Simulation summary

We ran PBEsol+SOC on Na2K2SeTe in P4mm and found that its cell volume per atom is 31 Å^3/atom.
We ran HSE on Hg3MgSe2Te2 in P3m1 (external pressure of 8 GPa) and found that its cell volume per atom is 28 Å^3/atom.